Relaxed structures from a DFT study of vanadium (V, which isn't a vacancy) on Al's site in Ga3AlAs4 (P-43m)

They can include metastable forms and reference structures, such as a clean host or a free molecule. Learned potentials proposed many of the starting structures, and made any amorphous part.

A periodic cell (Al5As24Ga18V, charge +2), relaxed in r2SCAN:
48
Lattice="-5.6712 -5.6712 5.6712 -5.6712 5.6712 5.6712 -5.6712 0 -11.3425" pbc="T T T"
As -7.042 -1.374 -9.963
Ga -8.524 0.048 -8.482
As -7.092 1.435 -7.075
Ga -8.484 -2.815 -5.708
Al -5.677 0.002 -5.656
Ga -8.498 2.831 -5.62
As -9.956 -4.276 -4.28
As -7.09 -1.428 -4.251
As -9.917 1.403 -4.251
Ga -2.869 -0.037 -2.857
Ga -11.377 -2.812 -2.819
Ga -8.49 -0.009 -2.828
Ga -11.279 2.822 -2.82
Ga -5.681 2.83 -2.83
As -7.086 -4.245 -1.429
As -9.909 -1.429 -1.425
As -4.273 -1.409 -1.411
As -12.754 1.428 -1.429
As -7.09 1.417 -1.415
As -9.924 4.269 -1.405
Ga -8.51 -2.856 -0.002
Al -11.325 0.002 -0.016
Al -5.691 0 0.014
Ga -8.505 2.828 -0.002
As -9.929 -4.246 1.427
As -12.742 -1.406 1.409
As -7.106 -1.432 1.423
As -9.922 1.418 1.411
As -4.264 1.428 1.426
As -7.09 4.271 1.406
Ga -5.638 -2.813 2.816
Ga -8.526 -0.01 2.824
Ga -11.336 2.828 2.824
Ga -5.734 2.822 2.814
Ga -14.148 -0.037 2.855
As -9.926 -1.427 4.248
As -4.248 -1.412 4.249
As -7.095 1.401 4.246
As -7.06 -4.279 4.282
As -4.309 4.304 4.293
Ga -8.515 2.827 5.615
V -5.675 -5.656 5.675
Ga -8.532 -2.814 5.703
Al -11.338 0.002 5.655
Al -5.671 0.01 5.67
As -7.097 -1.407 7.093
As -9.925 1.434 7.077
Ga -8.491 0.05 8.478

A periodic cell (Al5As24Ga18V, atomic moments summing to 1.8 μB), relaxed in r2SCAN:
48
Lattice="-5.6712 -5.6712 5.6712 -5.6712 5.6712 5.6712 -5.6712 0 -11.3425" pbc="T T T"
As -7.085 1.419 -7.092
Ga -8.497 -2.823 -5.678
Al -5.67 0.001 -5.675
Ga -8.504 2.832 -5.672
As -7.084 -1.412 -4.254
As -9.924 1.416 -4.255
As -9.917 -4.237 -4.246
Ga -11.344 -2.822 -2.83
Ga -5.669 -2.833 -2.838
Ga -8.503 0.004 -2.838
Ga -2.844 0.005 -2.844
Ga -11.336 2.832 -2.831
Ga -5.675 2.838 -2.837
As -7.085 -4.248 -1.416
As -9.92 -1.409 -1.415
As -4.255 -1.416 -1.42
As -12.759 1.418 -1.415
As -7.085 1.417 -1.417
As -9.921 4.258 -1.417
Ga -8.507 -2.834 -0.003
Al -11.345 0 0.002
Al -5.669 0.001 -0.002
V -0.006 0.005 0.005
Ga -8.507 2.836 -0.003
As -9.929 -4.248 1.411
As -12.76 -1.416 1.418
As -7.093 -1.41 1.411
As -1.43 -1.43 1.428
As -9.928 1.418 1.414
As -4.254 1.42 1.414
As -7.095 4.257 1.415
Ga -5.67 -2.822 2.826
Ga -14.171 0.004 2.84
Ga -8.511 0.003 2.833
Ga -2.843 0.003 2.842
Ga -5.678 2.834 2.829
As -7.097 -4.238 4.243
As -9.932 -1.41 4.25
As -4.249 4.248 4.248
As -4.257 -1.413 4.256
As -7.09 1.416 4.251
Ga -8.517 -2.822 5.671
Al -11.347 0 5.673
Al -5.674 0.003 5.672
Ga -8.513 2.829 5.668
As -7.09 -1.413 7.088
As -9.932 1.417 7.089
Ga -8.503 0.005 8.499

A periodic cell (Al5As24Ga18V, charge -2, atomic moments summing to 2.9 μB), relaxed in r2SCAN:
48
Lattice="-5.6712 -5.6712 5.6712 -5.6712 5.6712 5.6712 -5.6712 0 -11.3425" pbc="T T T"
As -7.111 -1.414 -9.895
As -9.95 -1.451 -7.061
As -7.098 1.4 -7.115
Al -5.675 0.014 -5.7
Ga -8.51 2.853 -5.719
Ga -8.514 -2.866 -5.635
As -7.077 -1.392 -4.261
As -9.933 1.444 -4.265
As -9.893 -4.296 -4.233
Ga -11.301 -2.87 -2.854
Ga -8.514 0.024 -2.855
Ga -2.856 0.03 -2.87
Ga -5.673 -2.813 -2.825
Ga -14.154 -0.063 -2.843
Ga -11.39 2.836 -2.827
As -7.064 -4.228 -1.376
As -15.586 -1.387 -1.422
As -9.93 -1.388 -1.418
As -4.245 -1.407 -1.422
As -12.771 1.387 -1.403
As -7.086 1.431 -1.428
As -9.924 4.253 -1.425
Ga -8.505 -2.793 -0.002
Al -11.352 0.002 0.016
Al -5.665 0.013 -0.017
V -0.029 0.008 0.003
Ga -8.511 2.847 -0.003
As -9.947 -4.227 1.375
As -12.77 -1.412 1.423
As -7.086 -1.377 1.409
As -9.932 1.429 1.424
As -4.246 1.401 1.408
As -7.091 4.252 1.419
Ga -5.705 -2.856 2.837
Ga -11.342 -2.816 2.822
Ga -2.861 -0.057 2.844
Ga -8.5 0.026 2.85
Ga -5.626 2.851 2.837
Ga -14.157 0.032 2.863
As -7.12 -4.274 4.206
As -9.935 -1.393 4.256
As -7.081 1.444 4.264
Ga -8.497 -2.859 5.63
Al -11.337 0.014 5.699
Al -5.671 -0.009 5.67
Ga -8.509 2.85 5.715
As -7.058 -1.451 7.06
As -9.913 1.399 7.115

A periodic cell (Al5As24Ga18V, charge -4), relaxed in r2SCAN with forces of up to 0.13 eV/Å left:
48
Lattice="-5.6712 -5.6712 5.6712 -5.6712 5.6712 5.6712 -5.6712 0 -11.3425" pbc="T T T"
As -7.047 1.408 -7.132
Ga -8.471 2.846 -5.752
Al -5.64 0.023 -5.687
Ga -8.543 -2.849 -5.631
V -11.375 5.52 -5.618
As -9.98 -4.383 -4.378
As -12.728 -1.441 -4.283
As -7.08 -1.352 -4.271
As -9.921 1.455 -4.284
Ga -11.251 -2.877 -2.913
Ga -8.507 0.05 -2.854
Ga -5.677 -2.777 -2.847
Ga -14.14 -0.024 -2.849
Ga -2.804 0.047 -2.811
Ga -11.372 2.848 -2.838
As -7.083 -4.226 -1.418
As -9.93 -1.36 -1.423
As -4.261 -1.404 -1.412
As -15.579 -1.345 -1.396
As -12.76 1.428 -1.403
As -7.061 1.442 -1.438
As -9.906 4.274 -1.44
Ga -8.494 -2.757 -0.024
Al -11.338 0.024 0
Al -5.664 0.021 -0.013
Ga -8.495 2.866 -0.018
As -9.892 -4.223 1.389
As -12.731 -1.414 1.402
As -7.069 -1.368 1.398
As -9.93 1.448 1.412
As -4.247 1.438 1.386
As -7.092 4.267 1.414
As -1.491 -1.421 1.455
Ga -11.308 -2.789 2.82
Ga -14.169 0.046 2.783
Ga -8.487 0.049 2.816
Ga -2.872 0.014 2.84
Ga -5.603 2.876 2.84
Ga -5.733 -2.877 2.883
As -9.907 -1.357 4.246
As -4.275 -1.421 4.268
As -7.072 1.45 4.258
As -6.973 -4.403 4.35
Ga -8.436 -2.867 5.587
Al -11.346 0.018 5.674
Al -5.67 -0.01 5.67
Ga -8.54 2.822 5.7
As -9.938 1.401 7.117

A periodic cell (Al5As24Ga18V, charge -4, atomic moments summing to 3 μB), relaxed in r2SCAN:
48
Lattice="-5.6712 -5.6712 5.6712 -5.6712 5.6712 5.6712 -5.6712 0 -11.3425" pbc="T T T"
As -7.074 1.367 -7.145
As -9.941 4.265 -7.07
Al -5.666 0.021 -5.708
Ga -8.497 2.823 -5.749
Ga -8.522 -2.844 -5.618
As -12.735 -1.442 -4.277
As -7.069 -1.363 -4.254
As -9.938 1.443 -4.267
As -9.904 -4.274 -4.237
Ga -11.291 -2.852 -2.851
Ga -2.835 0.033 -2.853
Ga -5.682 -2.812 -2.825
Ga -14.173 -0.092 -2.813
Ga -8.523 0.043 -2.849
Ga -11.411 2.834 -2.833
As -7.071 -4.214 -1.363
As -9.933 -1.366 -1.398
As -4.236 -1.429 -1.417
As -12.787 1.384 -1.385
As -7.078 1.437 -1.424
As -9.93 4.243 -1.429
Ga -8.51 -2.784 0.004
Al -11.368 0.006 0.026
Al -5.652 0.006 -0.027
Ga -8.513 2.835 -0.004
As -9.948 -4.221 1.373
As -12.778 -1.433 1.414
As -7.083 -1.363 1.4
As -9.946 1.441 1.425
As -4.226 1.383 1.379
As -7.086 4.238 1.42
Ga -11.338 -2.816 2.824
Ga -5.718 -2.848 2.844
Ga -2.843 -0.093 2.809
Ga -14.167 0.038 2.849
Ga -8.496 0.046 2.844
Ga -5.604 2.833 2.828
As -7.104 -4.273 4.234
As -9.948 -1.363 4.251
As -4.281 -1.441 4.28
As -7.079 1.441 4.264
Ga -8.49 -2.84 5.612
V -5.674 -5.639 5.675
Al -11.348 0.021 5.708
Al -5.674 -0.019 5.671
Ga -8.517 2.823 5.739
As -9.935 1.369 7.139
As -7.082 4.26 7.071

A periodic cell (Al5As24Ga18V, charge -3, atomic moments summing to 3.4 μB), relaxed in r2SCAN:
48
Lattice="-5.6712 -5.6712 5.6712 -5.6712 5.6712 5.6712 -5.6712 0 -11.3425" pbc="T T T"
As -7.07 1.377 -7.137
V -11.341 -5.656 -5.671
Al -5.656 0.02 -5.699
Ga -8.5 2.818 -5.741
Ga -8.522 -2.846 -5.618
As -7.062 -1.371 -4.251
As -9.933 1.433 -4.265
As -9.915 -4.265 -4.243
Ga -11.292 -2.848 -2.85
Ga -5.672 -2.804 -2.816
Ga -14.184 -0.076 -2.812
Ga -8.513 0.03 -2.847
Ga -2.827 0.036 -2.844
Ga -11.409 2.822 -2.834
As -7.085 -4.22 -1.378
As -9.936 -1.358 -1.398
As -4.23 -1.419 -1.414
As -12.792 1.391 -1.385
As -7.078 1.436 -1.427
As -9.929 4.246 -1.432
Ga -8.508 -2.768 0
Al -11.367 0.014 0.027
Al -5.651 0.012 -0.029
Ga -8.51 2.849 -0.004
As -9.93 -4.222 1.38
As -12.783 -1.42 1.412
As -7.079 -1.358 1.4
As -9.941 1.439 1.425
As -4.224 1.388 1.382
As -7.087 4.242 1.427
Ga -11.346 -2.808 2.814
Ga -5.722 -2.848 2.85
Ga -2.832 -0.08 2.808
Ga -14.182 0.037 2.839
Ga -8.505 0.03 2.841
Ga -5.608 2.82 2.83
As -7.098 -4.267 4.245
As -9.955 -1.37 4.249
As -4.271 -1.447 4.271
As -7.084 1.431 4.262
As -4.264 4.243 4.266
Ga -8.493 -2.843 5.614
Al -11.36 0.02 5.7
Al -5.674 -0.022 5.671
Ga -8.514 2.818 5.736
As -7.071 -1.447 7.071
As -9.945 1.381 7.135
As -7.081 4.242 7.072

A periodic cell (Al5As24Ga18V, charge -1, atomic moments summing to 2.5 μB), relaxed in r2SCAN:
48
Lattice="-5.6712 -5.6712 5.6712 -5.6712 5.6712 5.6712 -5.6712 0 -11.3425" pbc="T T T"
As -7.077 1.414 -7.105
Al -5.663 0.011 -5.68
Ga -8.492 2.842 -5.707
V -11.357 5.526 -5.654
Ga -8.517 -2.842 -5.648
As -9.945 -4.272 -4.288
As -7.084 -1.396 -4.261
As -9.927 1.445 -4.263
Ga -11.313 -2.846 -2.86
Ga -5.674 -2.817 -2.836
Ga -8.509 0.022 -2.847
Ga -2.823 0.033 -2.822
Ga -11.368 2.841 -2.824
As -15.52 -1.409 -1.488
As -7.089 -4.242 -1.417
As -9.923 -1.398 -1.42
As -4.253 -1.409 -1.42
As -12.767 1.413 -1.409
As -7.085 1.431 -1.42
As -9.92 4.266 -1.426
Ga -8.506 -2.817 -0.003
Al -11.346 0.005 0.003
Al -5.669 0.008 -0.004
Ga -8.509 2.852 -0.004
As -9.923 -4.241 1.414
As -12.761 -1.411 1.417
As -7.09 -1.398 1.414
As -9.928 1.429 1.416
As -4.248 1.417 1.409
As -7.096 4.261 1.423
As -1.518 -1.436 1.503
Ga -11.339 -2.817 2.831
Ga -14.189 0.033 2.817
Ga -8.505 0.019 2.841
Ga -5.645 2.848 2.827
Ga -5.698 -2.845 2.852
Ga -2.889 -0.011 2.883
As -7.058 -4.276 4.278
As -9.927 -1.4 4.259
As -4.286 -1.427 4.287
As -7.088 1.444 4.257
Ga -8.49 -2.848 5.641
Al -11.353 0.006 5.678
Al -5.674 0.012 5.671
Ga -8.533 2.831 5.698
As -7.059 -1.428 7.054
As -9.941 1.406 7.104
Ga -8.459 -0.014 8.46

A periodic cell (Al5As24Ga18V, charge +1, atomic moments summing to 1 μB), relaxed in r2SCAN:
48
Lattice="-5.6712 -5.6712 5.6712 -5.6712 5.6712 5.6712 -5.6712 0 -11.3425" pbc="T T T"
As -7.08 1.423 -7.088
Ga -8.486 -2.816 -5.699
Al -5.664 0.003 -5.668
Ga -8.496 2.825 -5.65
As -9.944 -4.238 -4.278
As -7.082 -1.417 -4.261
As -9.912 1.402 -4.255
Ga -11.357 -2.814 -2.824
Ga -8.487 -0.004 -2.833
Ga -2.847 -0.023 -2.849
Ga -11.303 2.821 -2.832
As -7.091 -4.247 -1.437
As -9.912 -1.415 -1.422
As -4.262 -1.416 -1.418
As -12.755 1.422 -1.425
As -7.081 1.422 -1.421
As -9.92 4.262 -1.418
Ga -8.503 -2.841 -0.01
Al -11.333 0.003 -0.011
Al -5.676 0.003 0
Ga -8.503 2.837 -0.009
As -9.917 -4.244 1.42
As -12.745 -1.416 1.405
As -7.093 -1.419 1.408
As -9.923 1.422 1.405
As -4.257 1.424 1.415
As -7.089 4.261 1.404
Ga -11.341 -2.834 2.834
Ga -5.654 -2.817 2.813
Ga -14.164 -0.023 2.83
Ga -8.518 -0.005 2.816
Ga -2.833 0.025 2.833
Ga -11.337 2.835 2.821
Ga -5.704 2.827 2.821
As -9.926 -1.413 4.245
As -4.243 -1.413 4.238
As -7.091 1.4 4.239
As -7.069 -4.239 4.268
As -4.29 4.248 4.281
Ga -8.513 2.816 5.633
V -5.677 -5.659 5.674
Ga -8.527 -2.814 5.687
Al -11.346 0.002 5.655
Al -5.668 0.005 5.666
As -7.096 -1.408 7.093
As -9.932 1.42 7.079
As -7.059 4.235 7.058
Ga -8.504 0.027 8.495

A periodic cell (Al11As48Ga36V, charge +1, atomic moments summing to 1.2 μB), relaxed in r2SCAN:
96
Lattice="5.6712 11.3425 5.6712 5.6712 5.6712 -11.3425 -5.6712 11.3425 -5.6712" pbc="T T T"
As 1.411 18.429 -15.6
Ga -0.001 14.174 -14.167
Ga 2.838 17.022 -14.171
As 4.252 12.751 -12.758
As 1.418 15.598 -12.758
As 4.255 18.432 -12.754
As 4.256 24.1 -12.754
Ga 2.831 8.506 -11.336
Al 0.004 11.342 -11.342
Al 5.669 11.337 -11.34
Ga 2.836 14.18 -11.343
Al -0.005 17.013 -11.341
Al 5.669 17.015 -11.34
Ga 2.835 19.853 -11.337
Al 5.671 22.684 -11.338
V 5.67 28.337 -11.335
As 4.249 9.923 -9.923
As 1.413 12.759 -9.926
As 7.083 12.753 -9.927
As -1.424 15.598 -9.926
As 4.251 15.592 -9.923
As 1.414 18.428 -9.929
As 7.082 18.427 -9.926
As 4.251 21.269 -9.92
As 7.084 24.103 -9.927
Ga 2.823 5.672 -8.496
Ga 5.664 8.508 -8.497
Ga -2.831 11.345 -8.514
Ga 2.835 11.345 -8.508
Ga 8.507 11.346 -8.503
Ga -0.003 14.182 -8.51
Ga 5.671 14.175 -8.506
Ga 2.835 17.018 -8.507
Ga 8.499 17.012 -8.51
Ga 5.67 19.849 -8.504
Ga 2.833 22.689 -8.499
Ga 8.5 22.688 -8.509
As 4.249 7.086 -7.084
As 1.412 9.927 -7.09
As 7.088 9.925 -7.089
As -1.417 12.758 -7.09
As 4.25 12.756 -7.085
As 1.415 15.596 -7.09
As 7.084 15.591 -7.089
As 4.255 18.423 -7.085
As 9.927 18.414 -7.08
As 1.416 21.265 -7.091
As 7.09 21.261 -7.09
As 4.253 24.098 -7.079
Al -0.005 5.669 -5.662
Ga -2.83 8.504 -5.669
Ga 2.829 8.509 -5.67
Al -0.003 11.342 -5.672
Al 5.666 11.338 -5.671
Ga -2.83 14.18 -5.673
Ga 2.833 14.178 -5.672
Ga 8.501 14.17 -5.669
Al -0.004 17.011 -5.673
Al 5.672 17.007 -5.67
Ga 2.834 19.847 -5.674
As 1.412 7.088 -4.254
As 4.248 9.924 -4.252
As 1.41 12.757 -4.254
As 7.081 12.753 -4.254
As -1.42 15.596 -4.25
As 4.247 15.593 -4.251
As 1.413 18.425 -4.258
As 7.08 18.426 -4.254
As 4.253 21.267 -4.262
As -1.42 9.927 -4.249
As 9.912 15.591 -4.239
Ga 0.002 2.834 -2.834
Ga 2.829 5.673 -2.831
Ga -0.005 8.509 -2.831
Ga 5.667 8.506 -2.834
Ga 2.831 11.346 -2.832
Ga 0.002 14.181 -2.832
Ga 5.664 14.175 -2.833
Ga 2.838 17.018 -2.833
Ga -0.002 19.842 -2.836
Ga 5.67 19.852 -2.84
As 1.415 4.252 -1.417
As 4.254 7.085 -1.417
As 1.414 9.922 -1.415
As 4.252 12.752 -1.413
As 1.418 15.598 -1.415
As 7.076 15.594 -1.413
As 4.259 18.426 -1.414
As 1.425 21.265 -1.424
Ga 2.832 8.504 0.005
Al 5.667 11.335 0.005
Ga 2.834 14.177 0.004
Ga 8.498 14.18 0.003
As 4.249 9.92 1.418
As 7.084 12.754 1.413
As 4.248 15.588 1.425

A periodic cell (Al11As48Ga36V, atomic moments summing to 1.8 μB), relaxed in r2SCAN:
96
Lattice="5.6712 11.3425 5.6712 5.6712 5.6712 -11.3425 -5.6712 11.3425 -5.6712" pbc="T T T"
Ga 2.835 11.346 -14.177
Ga -0.002 14.175 -14.173
As 4.255 12.763 -12.757
As 1.414 15.596 -12.754
As 4.255 18.434 -12.757
V 5.669 5.681 -11.342
Ga 2.832 8.512 -11.337
Al 0.003 11.341 -11.341
Ga 2.836 14.18 -11.339
Al -0.001 17.015 -11.342
Ga 2.836 19.851 -11.338
As 4.256 9.93 -9.924
As 1.415 12.759 -9.926
As -1.419 15.599 -9.928
As 4.257 15.6 -9.925
As 1.415 18.43 -9.925
As 7.087 18.433 -9.925
As 4.255 21.272 -9.924
As 7.085 24.1 -9.926
Ga 2.833 5.669 -8.502
Ga -0.002 8.506 -8.505
Ga 5.671 8.51 -8.501
Ga -2.832 11.34 -8.508
Ga 2.835 11.344 -8.506
Ga -0.003 14.179 -8.51
Ga 5.671 14.178 -8.505
Ga 2.835 17.013 -8.506
Ga 5.67 19.851 -8.505
Ga 2.833 22.683 -8.503
As 4.251 7.088 -7.085
As 1.414 9.928 -7.088
As 7.088 9.928 -7.084
As -1.416 12.76 -7.09
As 4.253 12.76 -7.086
As 1.413 15.598 -7.089
As 7.083 15.596 -7.084
As 4.254 18.43 -7.088
As 9.916 18.439 -7.096
As 1.412 21.267 -7.086
As 7.088 21.27 -7.09
As 4.255 24.096 -7.084
Al 0 5.67 -5.666
Ga -2.832 8.504 -5.671
Ga 2.831 8.508 -5.672
Al -0.001 11.344 -5.672
Al 5.668 11.341 -5.672
Ga -2.831 14.182 -5.67
Ga 2.832 14.178 -5.673
Ga 8.5 14.172 -5.668
Al -0.002 17.012 -5.674
Al 5.671 17.015 -5.67
Ga 2.835 19.849 -5.673
As 1.415 7.088 -4.254
As -1.413 9.926 -4.256
As 4.252 9.927 -4.257
As 1.415 12.76 -4.254
As 7.081 12.754 -4.251
As -1.415 15.6 -4.252
As 4.255 15.596 -4.258
As 9.922 15.594 -4.253
As 1.417 18.426 -4.26
As 7.086 18.43 -4.251
As 4.258 21.267 -4.257
As -4.247 12.765 -4.246
Ga 0.003 2.842 -2.837
Ga 2.836 5.672 -2.835
Ga 0.002 8.509 -2.833
Ga 5.668 8.507 -2.838
Ga -2.831 11.338 -2.831
Ga 2.834 11.342 -2.835
Ga 0.003 14.18 -2.833
Ga 5.667 14.178 -2.835
Ga 2.838 17.013 -2.837
Ga 0.003 19.845 -2.839
As 1.418 4.259 -1.414
As 4.255 7.088 -1.416
As 1.416 9.928 -1.413
As 4.252 12.758 -1.415
As 1.417 15.601 -1.415
As 7.083 15.596 -1.413
As -1.419 18.431 -1.417
As 4.257 18.425 -1.414
As 1.417 21.265 -1.417
Al -0.001 5.674 0.001
Ga 2.837 8.507 0.002
Al 0 11.343 0.001
Al 5.671 11.344 0.001
Ga 2.835 14.179 0.001
Ga 8.506 14.177 0
Al -0.002 17.015 -0.001
As 1.416 7.089 1.417
As 4.257 9.925 1.414
As 7.089 12.758 1.418
As 4.25 15.599 1.418
Ga 2.834 5.672 2.835
Ga 2.831 11.336 2.832

A periodic cell (Al11As48Ga36V, charge -1, atomic moments summing to 2.4 μB), relaxed in r2SCAN:
96
Lattice="5.6712 11.3425 5.6712 5.6712 5.6712 -11.3425 -5.6712 11.3425 -5.6712" pbc="T T T"
As 1.42 15.596 -12.762
Al -0.017 11.349 -11.326
Ga 2.832 14.182 -11.343
Al 0.002 17.012 -11.349
Ga 2.84 19.858 -11.338
As 4.262 9.915 -9.926
As 1.419 12.757 -9.922
As -1.416 15.598 -9.927
As 4.261 15.595 -9.924
As 1.417 18.431 -9.925
As 4.254 21.281 -9.923
Ga 5.707 8.482 -8.522
Ga 2.844 11.333 -8.511
Ga -0.008 14.169 -8.506
Ga 5.682 14.183 -8.495
Ga 2.84 17.013 -8.506
Ga 5.671 19.859 -8.506
Ga 2.834 22.689 -8.495
Ga 5.652 25.511 -8.492
As 4.258 7.085 -7.096
As 1.415 9.926 -7.088
As 7.085 9.93 -7.084
As -1.425 12.757 -7.084
As 4.256 12.757 -7.087
As 1.411 15.596 -7.091
As 7.102 15.599 -7.081
As 4.258 18.432 -7.087
As 1.412 21.269 -7.082
As 7.058 21.305 -7.089
As 4.245 24.091 -7.062
Al 0.016 5.677 -5.688
Ga 2.836 8.498 -5.679
Al -0.006 11.34 -5.669
Al 5.675 11.345 -5.665
Ga 2.836 14.179 -5.673
Al 0.006 17.016 -5.667
Al 5.684 17.018 -5.671
Ga 2.84 19.852 -5.668
Ga 8.478 19.884 -5.688
Ga -2.851 14.153 -5.635
Ga 8.534 14.193 -5.636
As 1.42 7.085 -4.251
As -1.419 9.925 -4.252
As 4.252 9.925 -4.26
As -4.261 12.707 -4.26
As 1.416 12.76 -4.254
As 7.087 12.761 -4.25
As -1.413 15.602 -4.257
As 4.26 15.598 -4.259
As 1.42 18.433 -4.254
As 7.105 18.428 -4.256
As 9.978 15.59 -4.247
As 4.257 21.267 -4.246
Ga 8.533 16.978 -2.853
Ga 2.832 5.662 -2.827
Ga 0 8.511 -2.839
Ga 5.669 8.508 -2.835
Ga 2.836 11.341 -2.832
Ga -2.834 11.363 -2.834
Ga 0.004 14.187 -2.831
Ga 5.674 14.18 -2.831
Ga -2.829 17.016 -2.829
Ga 2.846 17.018 -2.837
Ga 5.68 19.84 -2.844
Ga 0.033 19.865 -2.808
Ga 2.818 22.651 -2.808
As 1.416 4.244 -1.408
As -1.415 7.089 -1.415
As 4.255 7.085 -1.414
As 1.418 9.924 -1.41
As -1.408 12.767 -1.407
As 4.254 12.76 -1.412
As 1.419 15.61 -1.416
As 7.096 15.594 -1.414
As -1.416 18.438 -1.414
As 4.279 18.42 -1.425
As 1.423 21.263 -1.364
Al 0 5.667 0
Ga 2.847 8.512 0.012
Al -0.005 11.348 -0.005
Al 5.671 11.346 0.013
Ga 2.835 14.188 0.001
Ga 8.498 14.169 0.01
Al 0.005 17.03 0.006
Ga 2.849 19.84 -0.019
As 1.417 7.088 1.418
As 4.261 9.928 1.432
As 1.397 12.767 1.398
As 7.086 12.757 1.435
As 4.252 15.634 1.387
As 1.421 18.442 1.421
Ga 2.817 11.362 2.818
Ga 5.654 14.213 2.806
Ga 2.829 17.021 2.83
As 4.162 12.869 4.161
V 5.577 11.422 5.579

A periodic cell (Al5As24Ga18V, charge +1, net moment 1 μB), relaxed in HSE06:
48
Lattice="-5.6712 -5.6712 5.6712 -5.6712 5.6712 5.6712 -5.6712 0 -11.3425" pbc="T T T"
As -7.08 1.423 -7.088
Ga -8.486 -2.816 -5.699
Al -5.664 0.003 -5.668
Ga -8.496 2.825 -5.65
As -9.944 -4.238 -4.278
As -7.082 -1.417 -4.261
As -9.912 1.402 -4.255
Ga -11.357 -2.814 -2.824
Ga -8.487 -0.004 -2.833
Ga -2.847 -0.023 -2.849
Ga -11.303 2.821 -2.832
As -7.091 -4.247 -1.437
As -9.912 -1.415 -1.422
As -4.262 -1.416 -1.418
As -12.755 1.422 -1.425
As -7.081 1.422 -1.421
As -9.92 4.262 -1.418
Ga -8.503 -2.841 -0.01
Al -11.333 0.003 -0.011
Al -5.676 0.003 0
Ga -8.503 2.837 -0.009
As -9.917 -4.244 1.42
As -12.745 -1.416 1.405
As -7.093 -1.419 1.408
As -9.923 1.422 1.405
As -4.257 1.424 1.415
As -7.089 4.261 1.404
Ga -11.341 -2.834 2.834
Ga -5.654 -2.817 2.813
Ga -14.164 -0.023 2.83
Ga -8.518 -0.005 2.816
Ga -2.833 0.025 2.833
Ga -11.337 2.835 2.821
Ga -5.704 2.827 2.821
As -9.926 -1.413 4.245
As -4.243 -1.413 4.238
As -7.091 1.4 4.239
As -7.069 -4.239 4.268
As -4.29 4.248 4.281
Ga -8.513 2.816 5.633
V -5.677 -5.659 5.674
Ga -8.527 -2.814 5.687
Al -11.346 0.002 5.655
Al -5.668 0.005 5.666
As -7.096 -1.408 7.093
As -9.932 1.42 7.079
As -7.059 4.235 7.058
Ga -8.504 0.027 8.495

A periodic cell (Al5As24Ga18V, net moment 2 μB), relaxed in HSE06:
48
Lattice="-5.6712 -5.6712 5.6712 -5.6712 5.6712 5.6712 -5.6712 0 -11.3425" pbc="T T T"
As -7.085 1.419 -7.092
Ga -8.497 -2.823 -5.678
Al -5.67 0.001 -5.675
Ga -8.504 2.832 -5.672
As -7.084 -1.412 -4.254
As -9.924 1.416 -4.255
As -9.917 -4.237 -4.246
Ga -11.344 -2.822 -2.83
Ga -5.669 -2.833 -2.838
Ga -8.503 0.004 -2.838
Ga -2.844 0.005 -2.844
Ga -11.336 2.832 -2.831
Ga -5.675 2.838 -2.837
As -7.085 -4.248 -1.416
As -9.92 -1.409 -1.415
As -4.255 -1.416 -1.42
As -12.759 1.418 -1.415
As -7.085 1.417 -1.417
As -9.921 4.258 -1.417
Ga -8.507 -2.834 -0.003
Al -11.345 0 0.002
Al -5.669 0.001 -0.002
V -0.006 0.005 0.005
Ga -8.507 2.836 -0.003
As -9.929 -4.248 1.411
As -12.76 -1.416 1.418
As -7.093 -1.41 1.411
As -1.43 -1.43 1.428
As -9.928 1.418 1.414
As -4.254 1.42 1.414
As -7.095 4.257 1.415
Ga -5.67 -2.822 2.826
Ga -14.171 0.004 2.84
Ga -8.511 0.003 2.833
Ga -2.843 0.003 2.842
Ga -5.678 2.834 2.829
As -7.097 -4.238 4.243
As -9.932 -1.41 4.25
As -4.249 4.248 4.248
As -4.257 -1.413 4.256
As -7.09 1.416 4.251
Ga -8.517 -2.822 5.671
Al -11.347 0 5.673
Al -5.674 0.003 5.672
Ga -8.513 2.829 5.668
As -7.09 -1.413 7.088
As -9.932 1.417 7.089
Ga -8.503 0.005 8.499

A periodic cell (Al5As24Ga18V, charge -1, net moment 3 μB), relaxed in HSE06:
48
Lattice="-5.6712 -5.6712 5.6712 -5.6712 5.6712 5.6712 -5.6712 0 -11.3425" pbc="T T T"
As -7.068 1.409 -7.101
Al -5.658 0.005 -5.684
Ga -8.489 2.84 -5.712
Ga -8.516 -2.84 -5.65
As -9.933 -4.263 -4.28
As -7.083 -1.394 -4.265
As -9.931 1.45 -4.262
Ga -11.31 -2.847 -2.861
Ga -5.676 -2.815 -2.834
Ga -8.516 0.018 -2.849
Ga -2.827 0.043 -2.829
Ga -11.375 2.837 -2.816
As -15.511 -1.419 -1.499
As -7.083 -4.241 -1.408
As -9.933 -1.397 -1.417
As -4.247 -1.408 -1.424
As -12.762 1.403 -1.398
As -7.086 1.428 -1.427
As -9.915 4.26 -1.427
Ga -8.506 -2.811 -0.004
Al -11.348 0.001 0.016
Al -5.669 0.005 -0.015
Ga -8.509 2.843 -0.003
As -9.928 -4.239 1.403
As -12.768 -1.413 1.423
As -7.081 -1.397 1.413
As -9.93 1.427 1.423
As -4.252 1.409 1.397
As -7.102 4.258 1.423
As -1.526 -1.446 1.516
Ga -11.338 -2.818 2.83
Ga -14.186 0.043 2.824
Ga -8.497 0.019 2.843
Ga -5.637 2.846 2.819
Ga -5.699 -2.844 2.852
Ga -2.888 -0.004 2.883
As -7.07 -4.264 4.268
As -9.928 -1.397 4.259
As -4.286 -1.42 4.286
As -7.082 1.45 4.258
Ga -8.492 -2.845 5.64
Al -11.357 -0.001 5.681
Al -5.675 0.015 5.673
Ga -8.534 2.831 5.703
V -5.686 5.525 5.687
As -7.06 -1.423 7.057
As -9.948 1.402 7.098
Ga -8.461 -0.008 8.461
